{"compound": "Zn8TeSe7", "space_group": "F-43m", "method": "a photodiode's simulation (drift-diffusion, with HSE06's gap and AMSET on r²SCAN's bands)", "product of 3 dB bandwidth and QE [GHz]": 0.00, "QE (λ = 670 nm) [%]": 0.00}
{"compound": "Sn3O4", "space_group": "P2_1/c", "method": "a photodiode's simulation (drift-diffusion, with HSE06's gap and AMSET on r²SCAN's bands)", "product of 3 dB bandwidth and QE [GHz]": 0.00, "QE (λ = 580 nm) [%]": 0.00}
{"compound": "SnGeO3", "space_group": "R-3", "method": "a photodiode's simulation (drift-diffusion, with HSE06's gap and AMSET on r²SCAN's bands)", "product of 3 dB bandwidth and QE [GHz]": 0.00, "QE (λ = 355 nm) [%]": 0.00}